Within r²SCAN, Te at the Cu position in chalcopyrite CuAlS2 (1 in 8) is found to have a net μ_spin per cell of 0.996 μ_B and a highest spin moment of any atom of 0.300 μ_B.
Within r2SCAN+rVV10, a Mg3Pd4Al2(0001) slab (P-3m1) (8.4 Å film) is found to have a DOS near E_F (about ±0.2 eV) of 0.319 states/eV per atom.